DFT results

- amorphous HfO₂ with 6.7 OH per nm², then with OH replaced by Cl at 5.0 per nm², recoil ejection of Cl from the surface, kick along the outward normal to the Cl atom, which has 3 Cl-Hf bonds to the surface and lies 2.01 Å below the highest atom, 1.19 nm² cell at 0 K, one trajectory after a recoil of 7.69 eV: r2SCAN molecular dynamics (remark: the fragment may still share charge with the slab where its flight was stopped; a learned potential made the glass) potential energy change at 8.38 fs 0.73 eV, potential energy change at 17.32 fs 1.96 eV, potential energy change at 26.32 fs 3.00 eV, potential energy change at 36.82 fs 3.81 eV, potential energy change at 48.82 fs 4.35 eV, potential energy change at 62.32 fs 4.72 eV
- initially clean Mo(110) with 10.7 H atoms added per nm², recoil ejection of H from the surface, kick along the outward normal to the H atom, which has 3 H-Mo bonds to the surface and is outermost, 0.84 nm² cell at 0 K, one trajectory after a recoil of 3.305 eV: r2SCAN molecular dynamics potential energy change at 2.2 fs 0.53 eV, potential energy change at 4.75 fs 1.56 eV, potential energy change at 7.53 fs 2.37 eV, potential energy change at 12.43 fs 2.89 eV, potential energy change at 19.59 fs 3.07 eV
- β-Si3N4(0001) with 6.0 OH and 6.0 NH per nm², one impact of a neutral 50 eV Ar atom, incident along the normal, on a line that passes 1.51 Å from H 1.1 Å above the top and 0.44 Å from H 0.5 Å above the top, slab at 0 K, depths below the host's highest atom, negative above it: r2SCAN molecular dynamics (remark: one trajectory, not a mean) potential energy change at 0.8 fs -0.03 eV, potential energy change at 5 fs 0.07 eV, potential energy change at 9.2 fs 1.05 eV, potential energy change at 13.4 fs 5.74 eV, potential energy change at 18.4 fs 15.52 eV, potential energy change at 24.9 fs 16.58 eV
- initially clean Cu(110) with 11.2 Cl atoms added per nm², recoil ejection of Cu from the surface, kick along the outward normal to the Cu atom, which has 3 Cu-Cu and 3 Cu-Cl bonds to the surface and lies 0.84 Å below the highest atom, 0.72 nm² cell at 0 K, one trajectory after a recoil of 4.862 eV: r2SCAN molecular dynamics potential energy change at 14.69 fs 0.33 eV, potential energy change at 27.08 fs 0.76 eV, potential energy change at 43.12 fs 1.48 eV, potential energy change at 61.64 fs 2.34 eV, potential energy change at 80.74 fs 2.96 eV, potential energy change at 116.18 fs 3.23 eV
- Si0.5Ge0.5(100)-(2×1), with one H on each dimer atom, then modified (added O: 13.1 per nm²), recoil ejection of H from the surface, kick along the outward normal to the H atom, which has 1 H-O bond to the surface and is outermost, 1.22 nm² cell at 0 K, one trajectory after a recoil of 6.822 eV: r2SCAN molecular dynamics potential energy change at 1.53 fs 1.17 eV, potential energy change at 3.34 fs 3.38 eV, potential energy change at 6.22 fs 4.84 eV, potential energy change at 12.96 fs 5.18 eV
- bare α-SiO₂ (quartz) (0001), siloxane-closed, one impact of a neutral 25 eV Ar atom, incident along the normal, aimed at a point 0.1 Å from the highest Si atom, on a line that passes 1.57 Å from O at the top and 1.51 Å from O 0.1 Å below the top, slab at 0 K, depths below the host's highest atom, negative above it: r2SCAN molecular dynamics (remark: one trajectory, not a mean) potential energy change at 1.2 fs -0.03 eV, potential energy change at 7.1 fs 0.12 eV, potential energy change at 13.1 fs 1.53 eV, potential energy change at 19.5 fs 7.98 eV, potential energy change at 24.4 fs 15.79 eV, potential energy change at 38.5 fs 9.95 eV
- initially bare Si(100), with buckled dimers (p(2×2)), after adding 13.5 F per nm², one impact of a neutral 50 eV Ar atom, incident at 30° from the normal, on a line that passes 1.53 Å from F 1.0 Å above the top and 1.74 Å from F 0.9 Å above the top, slab at 0 K, depths below the host's highest atom, negative above it: r2SCAN molecular dynamics (remark: one trajectory, not a mean) potential energy change at 0.8 fs -0.01 eV, potential energy change at 5 fs 0.08 eV, potential energy change at 9.2 fs 0.78 eV, potential energy change at 13.5 fs 3.14 eV, potential energy change at 17.9 fs 4.59 eV, potential energy change at 22.3 fs 4.86 eV